Simulation summary

Calculations on the band of the symmetric Ru-C stretch of CH bonded to two C and Ru (one mode per cell) at the reacting site after the step RuCp2 → Ru(C5H5)* + C5H5* on Ir(111) with 0.25 ML of O in fcc hollows, (2×2) (cell area 1.0 nm²) with rev-vdW-DF2 (remark: not checked against measurements; the product may have lower forms) yield an infrared intensity per cell for polarization perpendicular to the surface of 1.7 km/mol.
With rev-vdW-DF2, we obtain for the band of the twist of CH2 bonded to C and three Ru (mixed with the rock of CH3 bonded to C; one mode per cell) at the reacting site before the step Et* → CH2=CH2* + H* (earlier: Et is adsorbed alone) on clean Ru(0001) surface (cell area 1.0 nm²) (remark: not checked against measurements) an infrared intensity per cell for polarization perpendicular to the surface of 0.0 km/mol.
Calculations on the band of the O-H stretch of OH bonded to Hf and Si (one mode per cell) at the reacting site after the step Hf-O-H* + GaMe3 → Hf-O-GaMe2* + CH4 (earlier: HfCl4 binds at O-H and loses Cl as HCl, then H2O replaces the grafted group's Cl with OH, releasing HCl (three times)) on (101)-oriented alpha-cristobalite SiO₂ with 4.9 Q3 Si-OH surface sites per nm² (cell area 1.6 nm²) with rev-vdW-DF2 (remark: not checked against measurements; the product may have lower forms) yield an infrared intensity per cell for polarization perpendicular to the surface of 15 km/mol.
With DFT (PBEsol), we obtain for the band of the skeletal bend at C bonded to three C and Ru (the higher in wavenumber of 2 such; one mode per cell) at the reacting site after the step N-H* + Ru(EtCp)(dmpd) → N-Ru(EtCp)* + Hdmpd (dmpd = 2,4-dimethylpentadienyl) on β-Si₃N₄(0001) functionalized with NH₂ at 6.0/nm² and NH at 6.0/nm² (cell area 1.5 nm²) (remark: not checked against measurements; the product may have lower forms; rough, from few k-points) an infrared intensity per cell, sum of the two in-plane polarizations of 19 km/mol.
With rev-vdW-DF2, we obtain for the band of the bend of SiH bonded to three Si (2 modes per cell) at the reacting site after the step Ge2H6(g) → Ge2H5* + H* (at the two atoms of one dimer (bare Si and bare Si)) on otherwise H-terminated Si(001)-2×1 (cell area 2.4 nm²) (remark: not checked against measurements; the product may have lower forms) an infrared intensity per cell for polarization perpendicular to the surface of 3.3 km/mol.
Calculations on the band of the skeletal bend at CH bonded to two C (mixed with the skeletal bend at CH bonded to Al and two C; the lower in wavenumber of 2 such; one mode per cell) at the reacting site after the step RuCp2 → Ru(C5H5)* + C5H5* on clean Al(111) surface (cell area 1.1 nm²) with rev-vdW-DF2 (remark: not checked against measurements; the product may have lower forms) yield an infrared intensity per cell for polarization perpendicular to the surface of 0.1 km/mol.
Calculations on the band of the Ge-H stretch of GeH bonded to three Ge (4 modes per cell) at the reacting site before the step S-H* + HfCl4 → S-HfCl3* + HCl on Ge(100)-(2×1), with one SH and one H on each dimer, and every SH on the same side of the row (1.3 nm² cell) with r2SCAN+rVV10 (remark: not checked against measurements) yield an infrared intensity per cell for polarization perpendicular to the surface of 47 km/mol.
Calculations on the band of the Ga-O stretch of O bonded to Ga and W (mixed with the W-O stretch of O bonded to Ga and W; one mode per cell) at the reacting site after the step O-WF5* + H2O → O-WF4(OH)* + HF (earlier: WF6 binds at O-H and loses F as HF) on OH-terminated amorphous InGaZnO₄ (6.9 OH nm⁻²) (cell area 1.2 nm²) with rev-vdW-DF2 (remark: not checked against measurements; one small patch, and a learned potential made the glass; the product may have lower forms; less sure, as it couples to atoms that were held) yield an infrared intensity per cell for polarization perpendicular to the surface of 14 km/mol.
Calculations on the band of the C-H stretch of CH3 bonded to Si and W (mixed with the antisymmetric C-H stretch of CH3 bonded to N; the higher in wavenumber of 2 such; 2 modes per cell) at the reacting site after the step SiMe3(NMe2) → SiMe3* + NMe2* on clean W(110) surface (cell area 1.1 nm²) with r2SCAN+rVV10 (remark: not checked against measurements; the product may have lower forms) yield an infrared intensity per cell for polarization perpendicular to the surface of 8.1 km/mol.
Calculations on the band of the Hf-O stretch of O bonded to two Ga and Hf (mixed with the Ga-O stretch of O bonded to two Ga and Hf; skeletal bend at Ga bonded to five O; one mode per cell) at the reacting site after the step HfCl4 → HfCl3* + Cl* on clean (010) surface of the β polymorph of Ga₂O₃ (cell area 1.4 nm²) with DFT (PBEsol) (remark: not checked against measurements; other bonds also changed, which the equation doesn't show; the product may have lower forms) yield an infrared intensity per cell for polarization perpendicular to the surface of 26 km/mol.
Calculations on the band of the Si-N stretch of N bonded to three Ga and Si (mixed with the symmetric Ga-N stretch of N bonded to three Ga and Si; one mode per cell) at the reacting site after the step SiMe3(NMe2) → SiMe3* + NMe2* on uncovered GaN(101̄0) (cell area 1.0 nm²) with rev-vdW-DF2 (remark: not checked against measurements; the product may have lower forms) yield an infrared intensity per cell for polarization perpendicular to the surface of 51 km/mol.
With DFT (PBEsol), we obtain for the band of the symmetric C-H stretch of CH3 bonded to N (one mode per cell) at the reacting site after the step SiMe3(NMe2) → SiMe3* + NMe2* on bare InP(110) (1.5 nm² cell) (remark: not checked against measurements; the product may have lower forms; rough, from few k-points) an infrared intensity per cell, sum of the two in-plane polarizations of 420 km/mol.
With rev-vdW-DF2, we obtain for the band of the O-H stretch of hydrogen-bonded OH bonded to two Hf (the 2nd highest in wavenumber of 3 such; one mode per cell) at the reacting site after the step O-H* + TiCl4 → O-TiCl3* + HCl on hydroxylated (1̄11) surface of monoclinic HfO₂ with 2.3 terminal OH/nm² and 2.3 bridging OH/nm² (cell area 1.3 nm²) (remark: not checked against measurements; the product may have lower forms) an infrared intensity per cell for polarization perpendicular to the surface of 16 km/mol.
With DFT (PBEsol), we obtain for the band of the O-H stretch of hydrogen-bonded OH bonded to two Al (the lower in wavenumber of 2 such; one mode per cell) at the reacting site after the step O-H* + SiPh(OMe)3 → O-SiPh(OMe)2* + MeOH on hydroxylated α-Al₂O₃(0001) surface with 15.3 bridging OH groups per nm² (cell area 1.4 nm²) (remark: not checked against measurements; the product may have lower forms) an infrared intensity per cell for polarization perpendicular to the surface of 220 km/mol.
With DFT (PBEsol), we obtain for the band of the antisymmetric C-H stretch of CH3 bonded to Si (6 modes per cell) at the reacting site after the step O-H* + SiMe3(NMe2) → O-SiMe3* + HNMe2 on hydroxylated monoclinic ZrO₂(001) (bridging OH density 7.5 nm⁻²) (cell area 1.1 nm²) (remark: not checked against measurements; the product may have lower forms) an infrared intensity per cell for polarization perpendicular to the surface of 12 km/mol.
With r2SCAN+rVV10, we obtain for the band of the torsion of CH3 bonded to N (mixed with the skeletal bend at Hf bonded to C and three N; Hf-N stretch of N bonded to two C and Hf; the lower in wavenumber of 2 such; one mode per cell) at the reacting site after the step C-H* + Hf(NMe2)4 → C-Hf(NMe2)3* + HNMe2 on H-terminated diamond(111) (one H per surface C atom) (cell area 0.9 nm²) (remark: not checked against measurements; the product may have lower forms; less sure, as it couples to atoms that were held) an infrared intensity per cell for polarization perpendicular to the surface of 5.4 km/mol.
With r2SCAN+rVV10, we obtain for the band of the C-H stretch of CH3 bonded to two Rh (the higher in wavenumber of 2 such; one mode per cell) at the reacting site after the step OMe* → O* + CH3* (earlier: OMe is adsorbed alone) on clean Rh(111) surface (cell area 1.0 nm²) (remark: not checked against measurements; the product may have lower forms) an infrared intensity per cell for polarization perpendicular to the surface of 0.7 km/mol.
Calculations on the band of the bend of OH bonded to Hf and two La (the 2nd highest in wavenumber of 3 such; one mode per cell) at the reacting site before the step O-H* + O-HfCl3* → (O)2HfCl2* + HCl (earlier: HfCl4 binds at O-H and loses Cl as HCl) on hydroxyl-terminated hexagonal La₂O₃(0001) with a surface OH density of 10.0 nm⁻² (cell area 1.2 nm²) with r2SCAN+rVV10 (remark: not checked against measurements; one of several forms of this termination) yield an infrared intensity per cell for polarization perpendicular to the surface of 15 km/mol.
With DFT (PBEsol), we obtain for the band of the symmetric Ti-F stretch of F bonded to two Ti (mixed with the motion of the slab's own bonds; 6 modes per cell) on fluorinated rutile TiO2(110), with 5.2 terminal F and 5.2 bridging F per nm² (cell area 1.1 nm²) (remark: not checked against measurements; one of several forms of this termination; less sure, as it couples to atoms that were held; rough, from few k-points) an infrared intensity per cell, sum of the two in-plane polarizations of 2.0 km/mol.